Calculated properties

Crystal  Symmetry  Case  Functional  Remark  Average outward movement of the atoms coordinating the defect site [Å]  Greatest distance moved by any host atom [Å]
AgSeF5  Cc  neutral Se-on-Ag antisite, 28-atom cell  DFT-PBEsol  -  0.203  0.379
Zr₄GaC₃  P6₃/mmc  neutral Ga_{Zr} (6-fold site), 48-atom simulation cell  DFT (r2SCAN)  -  0.024  0.072
MoWO6  P4mm  neutral W vacancy, 32-atom cell  DFT (r2SCAN)  doubtful: the cell's symmetry or starting geometry may have kept it from a lower structure  -0.398  1.677
Al₃P₂Sb  P4̄m2  neutral Sb_{Al} (site 4 of 4), 48-atom simulation cell  DFT (r2SCAN)  -  0.256  0.257
Sn6GeSi5  P3m1  neutral Sn vacancy (site 3 of 6), 36-atom cell  DFT (r2SCAN)  -  -0.541  0.622
Ca₃MgO₄  Pmmm  neutral V_{O} (site 3 of 3), 32-atom simulation cell  DFT (r2SCAN)  -  0.057  0.078
Au₇AgIn₆Sn₂  Pmm2  neutral Au_{In} (site 4 of 4), 32-atom simulation cell  DFT (r2SCAN)  -  -0.019  0.473
Pt₅AlSn  P4/mmm  neutral V_{Pt} (11-fold site), 28-atom simulation cell  DFT (r2SCAN)  -  -0.055  0.272
ordered Ga₀.₅Al₀.₅Sb  R3m  neutral V_{Sb} (next to 4 Al), 32-atom simulation cell  DFT (r2SCAN)  -  -0.208  0.652
MgCr₅S₈  I4̄m2  neutral V_{Cr} (6-fold site), 28-atom simulation cell  DFT-PBEsol  -  0.126  0.224
SrPd₂Zn  C2/m  neutral V_{Zn} (site 2 of 2), 36-atom simulation cell  DFT (r2SCAN)  -  -0.003  0.247
ordered In₀.₅Ga₀.₅Sb  C222  neutral V_{Ga} (site 2 of 2), 36-atom simulation cell  DFT (r2SCAN)  -  0.154  0.228
ordered In₀.₇₅Ga₀.₂₅Te₀.₃₇₅Se₀.₆₂₅  P3m1  neutral V_{In} (site 3 of 6), 48-atom simulation cell  rVV10  -  -0.262  0.609
Mg₃Y₃CuZnAl  P6̄  neutral Al_{Mg}, 27-atom simulation cell  DFT (r2SCAN)  -  -0.045  0.144
RuCo2Cu  P4/mmm  neutral Co-on-Ru antisite, 32-atom cell  DFT-PBEsol  -  -0.035  0.040
ordered Cu₃In₀.₅Ga₀.₅  P6̄m2  neutral V_{Cu} (site 2 of 2), 24-atom simulation cell  DFT (r2SCAN)  -  -0.019  0.204
CaPt3P  Pm  neutral Ca vacancy, 30-atom cell  DFT (r2SCAN)  -  -0.039  0.207
Ge6SSeTe4  P1  neutral Te vacancy (site 1 of 4), 24-atom cell  DFT (r2SCAN)  -  -0.235  1.218
HfZr₂Cu  P4/mmm  neutral Cu_{Zr}, 32-atom simulation cell  DFT (r2SCAN)  -  -0.093  0.339
Ta₄WTe₁₀  Cm  neutral V_{Te} (site 10 of 10), 45-atom simulation cell  r2SCAN+rVV10  -  0.427  1.746
PdSnS  Pca2₁  neutral S_{Pd}, 24-atom simulation cell  DFT (r2SCAN)  -  0.172  0.245
ordered CaMg₁.₅Zn₀.₅  P6₃/mmc  neutral V_{Mg}, 36-atom simulation cell  DFT (r2SCAN)  -  0.010  0.156
TiNi₂Ga  P4/mmm  neutral Ni_{Ti}, 32-atom simulation cell  DFT (r2SCAN)  -  -0.003  0.131
Ti₂MoC₂Si  P3m1  neutral Mo_{Ti} (site 3 of 4), 48-atom simulation cell  DFT (r2SCAN)  -  0.042  0.163
Ni₈Sb  I4/mmm  neutral V_{Ni} (next to 11 Ni and 1 Sb), 27-atom simulation cell  DFT (r2SCAN)  -  -0.029  0.182
Hf2Mo2C3  P-1  neutral C vacancy (next to 4 Hf and 2 Mo), 35-atom cell  DFT (r2SCAN)  -  0.053  0.083
IrCo₃Ag₃Cu  P4̄m2  neutral Ir_{Cu}, 32-atom simulation cell  DFT-PBEsol  -  0.004  0.082
Ge3Si13  C2  neutral Si vacancy (site 4 of 7), 48-atom cell  DFT (r2SCAN)  -  -0.288  0.455
Ba₂HfTe₄  P2₁/m  neutral V_{Hf}, 28-atom simulation cell  DFT (r2SCAN)  -  -0.385  0.638
Mo₁₂IrNiAl₂  Pmm2  neutral V_{Al} (site 1 of 2), 32-atom simulation cell  DFT (r2SCAN)  -  -0.043  0.066
YZrN₂  P4/mmm  neutral V_{Y}, 32-atom simulation cell  DFT (r2SCAN)  -  0.059  0.090
ordered Ga₀.₅Al₀.₅P₀.₇₅As₀.₂₅  Cmm2  neutral P_{As}, 32-atom simulation cell  DFT (r2SCAN)  -  -0.059  0.061